DFT results

We ran DFT (PBEsol) on LuAgSi (P6̄2m) and found that its average volume per atom is 18.3 Å^3/atom. When Rh₂ZnPdBi₈ (Cmmm) is calculated with BEEF-vdW (remark: doubtful: it includes the strain energy of another functional's geometry), the energy relative to the ordered I4/mmm structure is 2.929 meV per atom. When C6H4S4 (P-1) (at 4.5 GPa) is calculated with r2SCAN+D3(BJ) (remark: doubtful: the cell isn't fully relaxed), the harmonic average of the effective mass of holes over crystal directions is 1.498 mₑ. When W₂Ru₅Co (Amm2) is calculated with r2SCAN+rVV10, the density of states within about 0.2 eV of the Fermi energy is 0.832 states/eV per atom. When Co6Mg3Al2Si (Immm) is calculated with PET-OMat-S (machine-learned potential), the average volume per atom is 12.2 Å^3/atom. We ran MACE-MPA-0+D3(BJ) (machine-learned potential) on NdAgSeTe (R3̄m) and found that its average volume per atom is 27.9 Å^3/atom. We ran hybrid DFT (HSE06) on La₃Ag₂NiSn₃ (P6̄2m) and found that its density of states within about 0.2 eV of the Fermi energy is 0.509 states/eV per atom, its G_VRH is 33.63 GPa, its E_Hill is 86.70 GPa, its c11 is 106.1 GPa, its c12 is 43.44 GPa and its c13 is 53.97 GPa. When Na₃AsS₄ (sodium thioarsenate) (I4̄3m) is calculated with v2-sregTM, the harmonic average of the effective mass of holes over crystal directions is 1.053 mₑ. When Pt₃PdNi₄ (Pmm2) is calculated with DFT (r2SCAN), the total magnetic moment per atom is 0.60 μ_B/atom. We ran RPA@PBEsol on FeCo₂Rh (I4/mmm) (remark: doubtful: it includes the strain energy of another functional's geometry) and found that its formation enthalpy is 0.02 eV atom⁻¹. We ran DFT (r2SCAN) on Cr₂NiPt₅ (I4/mmm) and found that its density of states within about 0.2 eV of the Fermi energy is 0.914 states/eV per atom, its degree of spin polarisation around EF is 31.36 % and its maximum atom-resolved spin moment is 3.130 Bohr magnetons. We ran SevenNet-l3i5 (machine-learned potential) on Pb₃SiC (Cm) (remark: doubtful: it relaxed to a cell whose proportions differ from the given one's by over 8%) and found that its lowest zone-centre optic mode frequency (negative when imaginary) is 10.09 cm-1. When Ba₆TiO₈ (Fm3̄m) is calculated with LDA (VWN), the calculated E_gap is 2.01 eV. When NbAg3 (P4/nmm) (-1.5% uniaxial strain along [001]) is calculated with DFT (r2SCAN), the density of states within about 0.2 eV of the Fermi energy is 0.427 states/eV per atom, the total energy per atom referenced to zero strain is 1.421 meV per atom and the uniaxial tensile stress (negative in compression) is -1.608 GPa. When BSe (boron monoselenide) (P6₃/mmc) is calculated with RPA@r2SCAN, the total energy with respect to the R3̄m structure is 1282 meV per atom. We ran DFT (PBEsol) on Pb₇Se₃Te₄ (R3̄m) (29% unlike-species pairs, R3̄m ordering) and found that its energy relative to the ordered R3m structure is -0.048 meV per atom. We ran DFT (LDA) on In₄Bi (P3̄m1) ([0001]–[112̄0] shear strain: +2.4%) and found that its density of states within about 0.2 eV of the Fermi energy is 0.396 states/eV per atom, its total energy per atom referenced to zero strain is 0.526 meV per atom and its shear component of the stress tensor is 0.273 GPa. We ran TASK on Ce₂CN₂O₂ (P3̄m1) (cell parameters taken from Yb₂CN₂O₂) and found that its total magnetic moment per atom is 0.29 μ_B/atom. When Mn2CoPb (F-43m) is calculated with DFT (r2SCAN), the total magnetic moment per atom is 2.25 μ_B/atom. We ran LMBJ on MgMnSe₂ (P4̄m2) (under 1.5 GPa) and found that its total magnetic moment per atom is 1.25 μ_B/atom. When Mn₃FeZn₂Al₂ (Fmmm) is calculated with optPBE-vdW, the formation enthalpy is -0.11 eV atom⁻¹. When AgAlTe₂ (silver aluminium telluride) (I4̄2d) (ε_biax = +3% in the (100) plane, all other strains zero) is calculated with DFT (r2SCAN), the CBM effective mass is 0.13 mₑ. When Ti3Co7 (C2/m) is calculated with DFT (PBEsol), the formation enthalpy is -0.30 eV atom⁻¹. When BaPtPb (P2₁3) is calculated with PET-MAD-S 1.6 (machine-learned potential) (remark: without LO-TO splitting), the highest optical phonon frequency at Γ is 148 cm-1.